Computed values

When KNbTeO₆ in Pnma is calculated with r2SCAN meta-GGA, the volume is 15 Å³/atom. We ran DFT (PBEsol) on BaWN3 in P1 and found that its volume is 15 Å³/atom.